Calculations on Li6CSe [P-6m2] with GGA-PBE yield a density of states within about 0.2 eV of the Fermi energy of 0.105 states/eV per atom, a GH of 19.11 GPa, a Hill Young's modulus EH of 48.53 GPa, an elastic stiffness coefficient c11 of 65.19 GPa, an elastic stiffness coefficient c12 of 38.19 GPa and an elastic stiffness coefficient c13 of 5.48 GPa.